Simulation summary

- thallium indium zirconium chloride (TlInZrCl6) (#163): r2SCAN+rVV10 electric field gradient Vzz at Zr 0.87 ×10²¹ V/m², Zr quadrupolar asymmetry parameter ηQ 0.00, modulus of the zirconium nuclear quadrupole coupling e²Qq/h 3.69 MHz, maximum zirconium nuclear quadrupole resonance (NQR) frequency 1.11 MHz, electric field gradient Vzz at Cl 5.14 ×10²¹ V/m², Cl quadrupolar asymmetry parameter ηQ 0.89
- intermetallic Ti2Fe3Zn (#194): DFT-r2SCAN electric field gradient Vzz at Zn -5.09 ×10²¹ V/m², Zn quadrupolar asymmetry parameter ηQ 0.00, modulus of the zinc nuclear quadrupole coupling e²Qq/h 15.0 MHz, maximum zinc nuclear quadrupole resonance (NQR) frequency 4.50 MHz
- yttrium manganese silicide (Y2MnSi) (#38): DFT-r2SCAN electric field gradient Vzz at Mn 6.02 ×10²¹ V/m², Mn quadrupolar asymmetry parameter ηQ 0.16, modulus of the manganese nuclear quadrupole coupling e²Qq/h 48.0 MHz, maximum manganese nuclear quadrupole resonance (NQR) frequency 14.3 MHz, electric field gradient Vzz at Si -0.60 ×10²¹ V/m², Si quadrupolar asymmetry parameter ηQ 0.67
- hafnium copper tin carbide (Hf4CuSnC2) (#187): DFT-r2SCAN electric field gradient Vzz at Cu -5.93 ×10²¹ V/m², Cu quadrupolar asymmetry parameter ηQ 0.00, modulus of the copper nuclear quadrupole coupling e²Qq/h 31.5 MHz, maximum copper nuclear quadrupole resonance (NQR) frequency 15.8 MHz, electric field gradient Vzz at Sn -28.2 ×10²¹ V/m², Sn quadrupolar asymmetry parameter ηQ 0.00
- potassium sodium strontium bromide (KNaSrBr4) (#74): r2SCAN+rVV10 electric field gradient Vzz at K 1.51 ×10²¹ V/m², K quadrupolar asymmetry parameter ηQ 0.17, modulus of the potassium nuclear quadrupole coupling e²Qq/h 2.20 MHz, maximum potassium nuclear quadrupole resonance (NQR) frequency 1.10 MHz, electric field gradient Vzz at Na 0.62 ×10²¹ V/m², Na quadrupolar asymmetry parameter ηQ 0.79
- TlAgTeBr6 (P312): r2SCAN+rVV10 electric field gradient Vzz at Br 36.5 ×10²¹ V/m², Br quadrupolar asymmetry parameter ηQ 0.41, modulus of the bromine nuclear quadrupole coupling e²Qq/h 272 MHz, maximum bromine nuclear quadrupole resonance (NQR) frequency 140 MHz
- manganese gallium selenide (Mn4GaSe8) (#216): DFT-r2SCAN electric field gradient Vzz at Mn 0.25 ×10²¹ V/m², Mn quadrupolar asymmetry parameter ηQ 0.00, modulus of the manganese nuclear quadrupole coupling e²Qq/h 2.01 MHz, maximum manganese nuclear quadrupole resonance (NQR) frequency 0.602 MHz, electric field gradient Vzz at Ga 0.00 ×10²¹ V/m²
- Ag5Au2Bi (Immm): DFT-r2SCAN electric field gradient Vzz at Bi 15.1 ×10²¹ V/m², Bi quadrupolar asymmetry parameter ηQ 0.55, modulus of the bismuth nuclear quadrupole coupling e²Qq/h 154 MHz, maximum bismuth nuclear quadrupole resonance (NQR) frequency 25.0 MHz